ωB97M-V//PBE0-D3(BJ) predicts that the gas-phase reaction Se(iPr)Cl → SeCl + iPr has a bond dissociation energy at 298 K (as an enthalpy) of 248.6 kJ/mol, a reaction Gibbs free energy at 298 K and 1 bar of 196 kJ/mol, a reaction Gibbs free energy at 500 K and 1 bar of 160 kJ/mol and a reaction Gibbs free energy at 700 K and 1 bar of 124 kJ/mol.